Simulation summary

Q: What does r²SCAN give for Sr2CaMoO6 (Fm-3m)?
A: The highest NQR transition frequency for O is 0.269 MHz.

Q: What does r²SCAN+rVV10 give for C₈H₂₀BNaO₄ (P2₁2₁2)?
A: The mean atomic volume is 9.2 Å3/atom.

Q: What does r²SCAN give for La₅Ir₂Au₂ (Cmce)?
A: The enthalpy of formation is -0.80 eV per atom.

Q: What does r²SCAN+rVV10 give for BiAuCl₆ (P1̄)?
A: The energy spacing of the two uppermost valence bands is 0.00 eV.

Q: What does r²SCAN+rVV10 give for InBrF (C2/m)?
A: The density of states effective mass of holes is 2.5 m0, the N_v at 300 K is 1e+20 cm⁻³ and the energy spacing of the two uppermost valence bands is 0.99 eV.

Task: estimate the r²SCAN result for Ce2ReAl3 (P63/mmc).
Answer: enthalpy of formation -0.43 eV per atom

Task: estimate the r²SCAN result for La₂Zn₂Ge (C2/m).
Answer: avg. Bader charge (La) 1.35 e, avg. Bader charge (Zn) -0.72 e and avg. Bader charge (Ge) -1.27 e

Q: What does r²SCAN+U give for BiCrUO₆ (P3̄1c)?
A: The nearest-neighbour bond length d(Cr–O) is 2.00 Å, the nearest-neighbour bond length d(U–O) is 2.09 Å and the nearest-neighbour bond length d(Bi–O) is 2.38 Å.

Task: estimate the r²SCAN result for RhPdAgIn (F4̄3m).
Answer: average volume of rhodium atoms by Bader partitioning 17.4 Å³, average volume of palladium atoms by Bader partitioning 16.9 Å³, average volume of silver atoms by Bader partitioning 15.5 Å³ and average volume of indium atoms by Bader partitioning 15.1 Å³

Task: estimate the HSE06 result for In₂CrCl₄ (I4/mmm).
Answer: calculated direct band gap 1.68 eV

Q: What does r²SCAN+U+rVV10 give for CrF₅ (Pnma)?
A: The E_above_hull is 15 meV per atom and the density is 3.03 g/cm^3.

Task: estimate the r²SCAN+rVV10 result for CoSc₇I₁₂ (R3̄).
Answer: average volume of cobalt atoms by Bader partitioning 29.8 Å³, average volume of scandium atoms by Bader partitioning 12.4 Å³ and average volume of iodine atoms by Bader partitioning 44.2 Å³

Q: What does r²SCAN give for TaRuPtCu (F4̄3m)?
A: The enthalpy of formation is -0.39 eV per atom.

Q: What does r²SCAN+rVV10 give for KAgCu₂Cl₄ (I222)?
A: The average volume of potassium atoms by Bader partitioning is 19.9 Å³, the average volume of silver atoms by Bader partitioning is 21.1 Å³, the average volume of copper atoms by Bader partitioning is 16.5 Å³ and the average volume of chlorine atoms by Bader partitioning is 27.7 Å³.

Q: What does r²SCAN give for V₅Cr₅P₆ (Amm2)?
A: The avg. Bader charge (V) is 1.00 e, the avg. Bader charge (Cr) is 0.71 e and the avg. Bader charge (P) is -1.43 e.

Task: estimate the r²SCAN+U result for KTi₄Cl₁₁ (P1).
Answer: number of electrons in occupied 3p states per K atom 6.0, VBM-referenced center of mass of the occupied K 3p partial DOS -14.46 eV, number of electrons in occupied 3d states per Ti atom 2.5, VBM-referenced center of mass of the occupied Ti 3d partial DOS -2.57 eV, number of electrons in occupied 3p states per Cl atom 5.5 and VBM-referenced center of mass of the occupied Cl 3p partial DOS -4.31 eV

Task: estimate the r²SCAN result for NbNiRuIr (Pmmm).
Answer: reflectivity at 450 nm 67 %, reflectivity at 550 nm 67 %, reflectivity at 633 nm 64 % and reflectivity at 650 nm 64 %

Q: What does r²SCAN give for Hf6CuSb2 (P-62m)?
A: The bulk modulus is 130 GPa.

Task: estimate the r²SCAN result for Rh₂IrPt (P4/mmm).
Answer: avg. Bader charge (Rh) 0.14 e, avg. Bader charge (Ir) -0.05 e and avg. Bader charge (Pt) -0.24 e

Q: What does r²SCAN give for La₅GdN₆ (P1)?
A: The number of electrons in occupied 4f states per Gd atom is 7.1, the VBM-referenced center of mass of the occupied Gd 4f partial DOS is -3.63 eV, the number of electrons in occupied 2p states per N atom is 4.0 and the VBM-referenced center of mass of the occupied N 2p partial DOS is -1.41 eV.

Q: What does r²SCAN give for La₂Ru₂Ga₂B (C2/m)?
A: The mean atomic volume is 19.9 Å3/atom.

Q: What does r²SCAN+rVV10 give for ZnB₂C₈N₈ (P3̄m1)?
A: The electron density-of-states effective mass is 1.8 m0, the effective density of states at the conduction band edge at 300 K is 6e+19 cm⁻³, the CB1–CB2 separation is 0.19 eV, the hole effective mass m_p* is 6.5 m0, the density of states effective mass of holes is 15 m0 and the N_v at 300 K is 1.4e+21 cm⁻³.

Task: estimate the r²SCAN result for Pb2(CO3)F2 (Pbcn).
Answer: enthalpy of formation -1.90 eV per atom

Task: estimate the r²SCAN result for ordered Ba₀.₅Sr₀.₅AuGa (P3̄m1).
Answer: daylight transmittance of a 10 nm film 42 %, energy width ΔE of the hyperbolic window 0.00 eV and average interband contribution to Im(ε) in the 800–2500 nm range 23